DFT results

At the r²SCAN level, In₅Lu₅Se₂Te₈(0001) surface (space group R-3m) (remark: may be polar) shows a surface energy per unit area of 0.51 J/m2. According to r²SCAN, Al₃Ca(10-11) surface (space group P6₃/mmc) has a surface energy per unit area of 0.91 J/m2. According to r²SCAN, Al₂NiPtSi₂(101) surface (space group P-4m2) (no spin) has a surface energy per unit area of 1.48 J/m2. At the r²SCAN level, the (01-13) surface of ZnHfN2 (space group P3m1) (remark: may be polar) shows a surface energy per unit area of 1.79 J/m2.